Crystal	Symmetry	Case	Theory	Remark	Computed energy band gap [eV]	experimental value
Ni2AuIn	P4/mmm, No. 123	+1.5% biaxial strain in the (100) plane, other dimensions held	TASK	-	0.00	-
Mg2GeO4	I-42d, No. 122	-	DD-r2SCANH	-	7.03	Mg2GeO4 (spinel, Fd-3m): optical gap = 5.1 eV (film, spectroscopic ellipsometry)
B2 MgO	-	-	HSE	-	4.24	MgO (phase not stated): band gap = 7.8 eV (bulk value, approximate)
CsKTeF6	P312, No. 149	-	r²SCAN	-	4.51	-
SrPbHgO2Cl2	Cm, No. 8	on the lattice of BaPbHgO2Cl2	AM05	-	2.83	-
Pb8S5SeTe2	P2/m, No. 10	+4.5% uniaxial strain along [001], other dimensions held	r²SCAN	-	0.44	-
Mg6Zn4CdSi	Cmmm, No. 65	-	r²SCAN	-	0.00	-
NbMoCo4	F-43m, No. 216	-	r²SCAN	-	0.00	-
MgAgAlSe3	Cm	Cm order with 71% unlike pairs	HSE	-	1.83	-
TiZr3SSe7	P3m1, No. 156	+1.2% biaxial strain in the (0001) plane	rVV10	doubtful: the gap is so narrow that the bands may be crossed or inverted	0.04	-
Sc3RuRh2Ga3	P-62m, No. 189	-	GGA-PBEsol	-	0.00	-
Mg2Cd3S3Se2	Imm2, No. 44	+1% uniaxial strain along [001], other dimensions held	r2SCAN+rVV10	-	1.77	-
NbWMoTe6	Cm, No. 8	-	optPBE-vdW	-	0.00	-
Sc6AsN5	P31m	-	PBEsol0	-	3.42	-
In3Al4AsBi6	R3m	-	HSE	-	0.00	-
In7Pb5	Pmm2	+1.5% biaxial strain in the (001) plane	HISS	-	0.00	-